Calculations on Na2BrCl (Cmmm) with DFT-PBEsol (remark: doubtful: the cell and its end members may not have kept one structure) yield a ΔE_mix vs. P42/mnm NaBr and P42/mnm NaCl of 1.193 meV/atom.